Calculated properties

1. corundum (Al₂O₃), Re on the Al site, net magnetization 2 μB (q = +2), 3 μB (q = +1): HISS (remark: such values missed their lab check) emission bandwidth at 0 K for electron capture by a center of charge +2 0.81 eV, free-to-bound emission linewidth at 0 K (hole capture in charge state +1) 0.72 eV
2. bare Mo(110), Nb atom (in Cl2Nb; bonded to 2 Cl, and to 4 Mo of the surface) of reacted NbCl5 (split into Cl2Nb (on Mo) and 3 × Cl (on Mo)), coverage 0.89 per nm²: PBEsol ΔSCF on r2SCAN+rVV10 geometries (remark: not checked against measurements; other products may be lower; less sure for a transition metal in a compound) Nb 3d5/2 BE shift from Nb with 5 bonded Cl neighbors in NbCl₅ vapor (WF of the adsorbate-free surface added) -6.12 eV
3. tetragonal P4mm PbTiO₃(001) ferroelectric capacitor with Pt(001) electrodes under short-circuit boundary conditions, PbO-terminated, 17 cation planes thick, fcc Pt electrodes lattice-matched to the film, sharp monodomain model, top interface's terminal cations fully replaced by Ba, P up toward the top interface, cation planes numbered from the bottom (P-tail) interface: r2SCAN+rVV10 (remark: not checked against measurements) cation–anion polar displacement along the film normal in cation plane 7 0.34 angstrom, cation–anion polar displacement along the film normal in cation plane 8 0.26 angstrom, cation–anion polar displacement along the film normal in cation plane 9 0.33 angstrom, cation–anion polar displacement along the film normal in cation plane 10 0.26 angstrom, cation–anion polar displacement along the film normal in cation plane 11 0.34 angstrom, cation–anion polar displacement along the film normal in cation plane 12 0.26 angstrom
4. reaction Al(CH3CH(CH2)CH3)2* + Ni(tmeda)Cl2* → Al(CH3CH(CH2)CH3)2Cl* + Ni(tmeda)Cl* on Al/Ni-terminated NiAl(110), tmeda: tetramethylethylenediamine: rev-vdW-DF2 (remark: this method missed its lab check; the path may rise further; only an estimate, as no saddle converged; further bonds break past the saddle) E_act vs. separately adsorbed reactants 0.29 eV
5. (101)-oriented α-cristobalite SiO₂ with 4.9 single surface silanol groups per square nanometer, etch step (*O)3SnF + HF(g) → (*O)2SnF2···*OH (HF adding across the Sn-O back bond; Sn in place of the reacting Si atom), A_cell = 1.63 nm²: HSE06-D3(BJ)//r2SCAN+rVV10 with a CCSD(T) cluster correction (remark: r2SCAN+rVV10 missed its lab check on barriers; the product has a lower form) reverse barrier 0.57 eV
6. α-AlF3(01-12) at its sixfold site, reaction AlI3* → Al vacancy + AlI3(g) at a top Al atom (originally bonded to 6 F), 1.92 nm² cell: r2SCAN+rVV10 (remark: not checked against measurements; a state may be metastable) energy change on desorption of the etch product 2.85 eV
7. alpha-GaN, Ca on the Ga site complexed with P on the N site, total spin moment of 0 μB in the +1 charge state and 1 μB in the 0 charge state, with a metastable structure in the +1 charge state: HSE (remark: it has rearranged away from the named sites) configuration-coordinate difference ΔQ between the q = +1 and q = 0 equilibrium geometries 12.96 amu^½ Å, peak atomic displacement for the +1/0 charge-state pair 1.02 angstrom
8. Ti_5 on clean Si(100)-p(2×2) with buckled dimers, lowest-lying isomer found, unreacted with the support: GGA-PBEsol (remark: the same calculation in r2SCAN+rVV10 missed its lab check; an atom lies within the surface; the intact adatom is only metastable; a larger cell may hold a lower, longer shape; rests on an intact structure that is metastable against reacting with the surface; the flat form isn't level) per-atom dissociation energy of the supported cluster into isolated adatoms -0.13 eV
9. adsorbate-free Pd (111) facet, Hf atom (bonded to 3 N and 5 C) of intact adsorbed HfCp(NMe2)3, adsorbed at a surface density of 0.95 × 10¹⁴ per cm²: r2SCAN on r2SCAN+rVV10 geometries ground-state Bader charge of Hf 2.23 e, final-state Bader charge of Hf, including the core-hole charge 2.01 e, adsorbate's uptake of Bader electrons in response to core ionisation (overstates the charge transfer) 0.94
10. wurtzite ZnO with 25% Be on the cation sublattice, (0001) thin film, in-plane biaxial strain +1%, one Zn₃₆Be₁₂O₄₈ quasirandom supercell, homogeneous ferroelectric switching along the path through the planar h-BN-like configuration: r2SCAN+rVV10 (remark: this method missed its lab check; real films switch at far lower fields) E_c (intrinsic, max. path slope, forward) 27.5 MV/cm, intrinsic coercive field from max. dE/dP along the path, backward switching 28.9 MV/cm
11. the reaction Al(CH3)F* → Al(CH3)* + F* on Al/Rh-terminated RhAl(110) precovered with 6.9 Al(CH3) per nm², 1.01 nm² cell: rev-vdW-DF2 (remark: this method missed its lab check on clean surfaces' barriers; the layer rearranges into a higher form than its reference, and a lower one may exist; an adsorbed state may be short-lived; the saddle has no imaginary mode on a rigid slab; the surface itself rearranges) activation energy from the adsorbed reactant 1.49 eV
12. Al1 Sb1 in F-43m, Sb substituting for Al at the Al core of a 30° Shockley partial, Burgers vector 1/6⟨112⟩, line along ⟨110⟩, glide plane (111), core structure: glide set, with its core atoms paired along the line, one defect per 17.5 Å of line: r²SCAN shortest interatomic distance from Sb in the bulk crystal (charge state +1) 2.91 angstrom, q_Löwdin(Sb), bulk, defect charge +1 0.20 e, Hirshfeld-projected atomic moment of antimony in the bulk for defect charge +1 0.05 μB
13. otherwise clean GaP(110), reaction C2H5* + H* → C2H6(g) (recombinative desorption) at two top atoms that face each other across a trough (Ga-C2H5 and P-H), A_cell = 1.25 nm²: HSE06-D3(BJ)//r2SCAN+rVV10 (remark: its k-points omit Γ, so the gap may be too wide) E_LUMO of the reacted slab vs. vacuum (any gas-phase product removed) -3.69 eV
14. amorphous Si3N4 with 4.3 F and 4.3 NH per nm², surface N atom (bonded to H and 2 Si, and to W of the adsorbate; 0.7 Å below the adsorbate-free surface's top heavy atom) beside intact adsorbed WF6, coverage 0.86 per nm²: PBEsol ΔSCF on r2SCAN+rVV10 geometries (remark: its lab check passed, but had no case like this; one small patch, and a learned potential made the glass; the surface is metastable, as it has a lower form; at best metastable, as a reacted form is lower) N 1s BE (vs. E_vac of the adsorbate-free surface, one-point calibration to experiment) 403.75 eV, N 1s CLS relative to the substrate component 0.82 eV
15. baddeleyite-type HfO₂, In on the Hf site complexed with Ti on the Hf site, charge 0, spin 1/2, about C1 symmetry, nucleus: O with 3 Hf at 2.04 to 2.15 Å, 2.67 Å from the atom with the most spin: DD-PBE0 on HSE06 geometries (remark: a lower, rearranged state exists) isotropic ¹⁷O HFCC -9.35 MHz, ¹⁷O anisotropic hfi parameter (A∥ − a)/2 -9.09 MHz, ¹⁷O quadrupolar coupling constant C_Q 0.89 MHz, Voronoi atomic spin population ρ 0.052 electrons
16. amorphous hydrogenated silicon carbide (a-SiC:H) containing 42 at.% hydrogen (Si₄₀C₄₄H₆₀ model), reaction Si-C + HCl → Si-Cl + H-C of one molecule with one Si-C bond, at one 1.95 Å bond picked as typical, with the attacked Si bonded to 1 H and 3 C, and the leaving C to 4 Si at angles of 108°, 109° and 110° to the bond, with the molecule beside it, before it reacts: r2SCAN+rVV10 (remark: the glass is a bond-switching model) net Bader charge of the silicon atom under attack 2.70 e, Bader charge q(C) of the leaving atom -2.62 e, net atomic charge of the molecule's Cl from Bader analysis -0.36 e, partial charge (Bader) on the transferred H 0.31 e